Tl2CaGeS4 (I-42m) | LDA | softest optical mode frequency at q = 0 (negative if unstable) 31.59 cm⁻¹
Rb2NbCl3F (Immm) | MACE-MPA-0 (machine-learned potential) | G_VRH 11.15 GPa | Young's modulus (Voigt–Reuss–Hill average) 28.76 GPa | ν_VRH 0.290 | polycrystalline longitudinal sound velocity 3.332 km/s | isotropic aggregate V_S 1.813 km/s | θ_D from elastic constants 200.2 K